Calculated properties

Crystal & Case & Functional & EA [eV] \\
\hline
MoS₃ & nanosheet, biaxial strain ε∥ = +1% & DFT-LDA & 5.75 \\